DFT results

compound & symmetry & case & functional & remark & result \\
\hline
the reaction SiCl2I2* → SiCl2I* + I* on Si-terminated MnP-type RhSi(011) (axes b < a < c) & - & - & harmonic transition-state theory on optB88-vdW//rev-vdW-DF2 & the same calculation in rev-vdW-DF2 missed its lab check on barriers & log10 of the forward rate constant in s⁻¹ (200 °C) 11.2; log10 of the forward rate constant in s⁻¹ (300 °C) 11.4; log10 of the forward rate constant in s⁻¹ (400 °C) 11.6; log10 of the backward rate constant in s⁻¹ (300 °C, per site at unit coverages) -0.8; log10 of the reaction probability per collision from the gas (300 °C) 0.0 \\
the gas-phase dissociative electron attachment e⁻ + Y(vinyl)Cl2 → YCl2⁻ + C2H3 & - & - & r²SCAN-D4//ωB97X-D3(BJ) & not checked against measurements & thermochemical threshold energy at 0 K 2.15 eV \\
Ge & P63/mmc & slip by 1/3[-1-123] on (11-22), between atomic planes 1.28 Å apart & LDA on r²SCAN geometries & not checked against measurements & unstable stacking fault energy (relaxed only along the normal) 1827 mJ/m² \\
one Br atom on free-standing monolayer h-BN with a divacancy & - & - & RPBE-D3(0) on r²SCAN+rVV10 geometries & r2SCAN+rVV10 missed the one such barrier measured; bonds of the sheet break open; only between two bound sites, not for getting free; leaving the opening costs more; partly strain, at r2SCAN+rVV10's lattice constant & barrier to pass through the sheet from where it lands 0.91 eV \\
second intermediate in the aqueous cleavage of the B-O bond of B(OH)2-OSi(OH)3 (a cluster model of borosilicate glass) by water (helped by ethylenediamine) & - & 3 further explicit waters, etchant at 1 mol/L, associative path; at this point: adduct & ωB97M-V/SMD//B3LYP-D4 & - & B-O Wiberg bond order (bond to the leaving group) 0.73; intrinsic atomic orbital charge on the central B 0.86 e; intrinsic atomic orbital charge on the leaving O -0.91 e \\
hydroxylated monoclinic HfO2(-111), with 2.3 terminal OH and 2.3 bridging OH per nm² & - & band of the bend of OH bonded to two Hf (the 3rd highest in wavenumber of 4 such; one mode per cell) at the reacting site after the step O-H* + WF6 → O-WF5* + HF, 1.3 nm² cell & PBEsol & not checked against measurements; the product may have lower forms; less sure, as it couples to atoms that were held; rough, from few k-points & infrared intensity (per cell, summed over both in-plane directions) 250 km/mol \\
F⁻-induced Si–N bond scission in SiF₃-NHSiH₃ (a cluster representing silicon nitride) in water & - & 1 further explicit water, etchant at 1 mol/L, associative path & ωB97M-V/C-PCM//B3LYP-D4 & this method missed its lab check; with so few waters the separated reactants lie too high, so the etchant seems too reactive & Gibbs energy of the product complex relative to the separated reactants (25 °C) -93.9 kJ/mol \\
bare TiN(100) surface & - & reaction Ru(dmbd)(CO)3 → Ru(dmbd)(CO)2* + CO* (Ru(dmbd)(CO)3 = tricarbonyl(2,3-dimethylbutadiene)ruthenium) at a full inhibitor layer of acetylacetone (enol) (bound by Hacac → C5H7O2* + ½ H2; 3.4 per nm²), 1.78 nm² cell & rev-vdW-DF2//r²SCAN+rVV10 & not checked against measurements; from a constrained structure, not a true saddle; its electronic state is in doubt & activation barrier (from the adsorbed state) 4.05 eV \\